amorphous InGaZnO4, O atom (bonded to 1 In, 1 Ga and 2 Zn; 2.68 Å from the defect) at interstitial H (charge +1; as a hydroxyl; nearest metals Ga at 2.3 Å, Zn at 2.6 Å, In at 2.8 Å, In at 2.9 Å and In at 3.0 Å)
functional: r2SCAN meta-GGA
remark: not checked against measurements; a learned potential made the glass; includes a lasting rearrangement of the glass; without the cell's charged background, about 0.2 eV higher per unit of positive charge; with the core hole its sign may differ
initial-state O 1s binding-energy shift (relative to its element's mean in the defect-free film): -0.39 eV
initial-state O 1s binding-energy shift (relative to the same atom without the defect): -0.15 eV